r2SCAN-D4//ωB97X-D3(BJ) predicts that the gas-phase dissociative ionization e⁻ + TeEtCl → TeCl⁺ + C2H5 + 2 e⁻ (remark: not checked against measurements) has a thermodynamic threshold (T = 0 K) of 10.75 eV.

ωB97M-V//ωB97X-D3(BJ) predicts that the gas-phase dissociative ionization e⁻ + TiCl3(OtBu) → TiCl2(OtBu) + Cl⁺ + 2 e⁻ (remark: not checked against measurements) has a thermodynamic threshold (T = 0 K) of 16.82 eV.

ωB97M-V//ωB97X-D3(BJ) predicts that the gas-phase ion-pair formation e⁻ + GeMe3(dmae) → GeMe3⁻ + dmae⁺ (rearranged) + e⁻ (dmae: 2-dimethylaminoethoxo) (remark: not checked against measurements) has a thermodynamic threshold (T = 0 K) of 7.64 eV.

CCSD(T)//ωB97X-D3(BJ) predicts that the formation of the N⁺/CI⁻ ion pair in electron collisions with free ICN molecules (parent molecule: cyanogen iodide) (remark: not checked against measurements) has a thermodynamic threshold (T = 0 K) of 20.96 eV.

B2GP-PLYP-D3(BJ)//ωB97X-D3(BJ) gives the reaction MoBr2(CO)2(g) + e⁻ → MoBr2(CO)⁻(g) + CO(g) (remark: not checked against measurements) a thermodynamic threshold (T = 0 K) of -0.55 eV.

ωB97M-V//ωB97X-D3(BJ) predicts that the gas-phase dissociative ionization e⁻ + GaMe(nBu) → Ga(nBu)⁺ + CH3 + 2 e⁻ (remark: not checked against measurements) has a thermodynamic threshold (T = 0 K) of 8.63 eV.

B2GP-PLYP-D3(BJ)//ωB97X-D3(BJ) predicts that the reaction WOF(g) + e⁻ → WF⁻(g) + O(g) (remark: not checked against measurements) has a thermodynamic threshold (T = 0 K) of 6.71 eV.

B2GP-PLYP-D3(BJ)//ωB97X-D3(BJ) gives the reaction HfCl3(O2CH)(g) + e⁻ → HfCl3⁻(g) + O2CH(g) (remark: not checked against measurements) a thermodynamic threshold (T = 0 K) of 4.51 eV.